PBEsol predicts that Au₂Zr₅HfN₂ [I4/mmm, no. 139] (remark: doubtful: the cell and its end members may not have kept one structure) has an energy of mixing from Hf3AuN and Zr3AuN in the Pm-3m structure of -1.447 meV/atom.